Simulation summary

V5O12 (space group P-1) was studied in DFT-r2SCAN, where its formation energy equals -2.5 eV per atom. Rb2FeI4 (space group P2_1) was studied in r2SCAN+rVV10, where its formation energy equals -1.1 eV per atom. Within r2SCAN+rVV10, Cs2AgCuCl5 (space group P4/mmm) is found to have a formation energy of -1.5 eV per atom. Within r2SCAN+U, Li2SrCrO4 (space group I-42m) is found to have a formation energy of -2.5 eV per atom. Within r2SCAN+U, CuNi2O3 (space group Cmcm) is found to have a formation energy of -1.1 eV per atom. Within DFT-HSE06, NaSb2 (space group C2/m) is found to have a formation energy of -0.3 eV per atom. Within r2SCAN+U, Na2Ni3O6 (space group C2/m) is found to have a formation energy of -1.2 eV per atom. Within r2SCAN+rVV10, SbSeBr (space group Pnma) is found to have a formation energy of -0.5 eV per atom.